Task: estimate the MACE-MPA-0 (machine-learned potential) result for tetragonal Sc4HfZrCo6 in I4/mmm.
Answer: volume 15.5 Å³ per atom